[HSE06 ΔSCF on r2SCAN+rVV10 geometries] pristine GaAs (110) facet, surface Ga atom (bonded to 3 As, and to N of the adsorbate; 0.2 Å below the adsorbate-free surface's top heavy atom) beside intact adsorbed HfCp(NMe2)3, coverage 0.74 per nm² (remark: its lab check passed, but had no case like this): core-level Ga 2p3/2 binding-energy shift (relative to the substrate's own line) = -0.09 eV
[harmonic transition-state theory on optB88-vdW//rev-vdW-DF2] bond-breaking step Ir(CH2CHCH2)(CO)3* → Ir(CH2CHCH)(CO)3* + hydrogen adatom on iridium (211) with a preadsorbed CO density of 7.7 nm⁻², 1.82 nm² cell (remark: the same calculation in rev-vdW-DF2 missed its lab check on clean surfaces' barriers; an adsorbed state may be short-lived; it may split as it lands; only an estimate, as no saddle converged; may be too fast, as any rise to the separated fragments isn't counted): log10 of the forward rate constant in s⁻¹ (200 °C) = 3.2, log10 of the forward rate constant in s⁻¹ (300 °C) = 5.1, log10 of the forward rate constant in s⁻¹ (400 °C) = 6.4
[r2SCAN+rVV10] initially bare rutile-phase GeO2(110) with O replaced by Br (2 Br per O) at an areal density of 3.7 O nm⁻², 1.07 nm² cell (remark: a rebuilt layer, which a real surface needn't reach; sensitive to the slab's thickness; this coverage is unstable against its neighbours, or a lower structure was missed): number of broken back bonds in the cell = 5
[PBE0-D3(BJ)/SMD//B3LYP-D4] HF2⁻-mediated Si–N bond breaking in the SiF3-NHSiF3 cluster model of silicon nitride in water, 3 further explicit waters, etchant at 1 mol/L, associative path (remark: this method missed its lab check; the change with temperature is unreliable; ωB97M-V's Si-N barriers are far below those from measured etch rates): log10 of the Eyring rate per bond in s⁻¹ (80 °C, 1 mol/L of etchant) = 6.5